At the rev-vdW-DF2 level, NbReTe8W2 (Pmm2) shows a calculated direct gap E_g,dir of 0.636 eV.

At the GLLB-SC level, a 2D form of BiInSe2Te shows a calculated direct gap E_g,dir of 2.064 eV.

In experiments on HfN (rock salt, Fm-3m), the bulk modulus is 306 GPa (from single-crystal elastic constants). At the SevenNet-0 (machine-learned potential) level, hafnium nitride (P63/mmc) shows a bulk elastic modulus of 248 GPa.

According to rVV10, ordered In0.5Ga0.5Se (P63mc) has a volume per atom of 28 Å³/atom.

According to HSE06, O5Pb3Ti (I4/mcm) has a calculated direct gap E_g,dir of 2.655 eV.

According to PBE+D3(BJ), AlB7P8 (P-6m2) (2 GPa) has a unit-cell edge length a of 6.572 Å, a unit cell dimension c of 6.506 Å, a density of 2.392 g/cm³, a mean nearest-neighbour (NN) spacing of 1.877 Å, a distance from aluminum to the closest atom in its first coordination shell of 2.101 Å and a longest Al bond length in the first coordination shell of 2.101 Å.

At the SevenNet-l3i5 (machine-learned potential) level, ordered InGa0.5Al0.5O3 (R3) shows a Voigt–Reuss–Hill shear modulus of 77.76 GPa, a Hill Young's modulus E_H of 201.1 GPa, a C11 of 317.4 GPa, a C12 of 143.8 GPa, a C13 of 86.24 GPa and a C33 of 228.6 GPa.

At the PBE level, NbMo (R-3m) (remark: doubtful: it includes the strain energy of another functional's geometry) shows a formation energy of 0.3 eV/atom.